1. La2WO6 in Pbca: DFT-r2SCAN E_coh with spin-orbit coupling 6.85 eV atom⁻¹
2. C24H24Cl2N8O4Pt in P-1: r2SCAN+rVV10 E_coh with spin-orbit coupling 4.98 eV atom⁻¹
3. Cl8OOs2 in C2/m: r2SCAN+rVV10 E_coh with spin-orbit coupling 3.41 eV atom⁻¹
4. F6IrKRb2 in Fm-3m: DFT-r2SCAN E_coh with spin-orbit coupling 3.93 eV atom⁻¹
5. CaN3W in C2/m: DFT-r2SCAN E_coh with spin-orbit coupling 5.60 eV atom⁻¹
6. F15Hf3Y in P-1: DFT-r2SCAN E_coh with spin-orbit coupling 6.02 eV atom⁻¹
7. C6H20N2O9Pt in P-1: r2SCAN+rVV10 E_coh with spin-orbit coupling 4.18 eV atom⁻¹
8. KIrBeH6 in P312: DFT-r2SCAN E_coh with spin-orbit coupling 3.07 eV atom⁻¹